Simulation summary

With r2SCAN+rVV10 with HSE06 band edges, we obtain for monolayer HfS2 on Zn(10-10) (remark: this method failed a lab check: a barrier's change between two contacts, against spectra) an electron barrier of 0.284 eV and a hole barrier of 1.77 eV.
Calculations on Cu(100) deposited on InVO4(011) with r2SCAN+rVV10 with HSE06 band edges (remark: this method failed a lab check: a barrier's change between two metals on one substrate) yield an electron barrier of 1.02 eV and a hole barrier of 3.62 eV.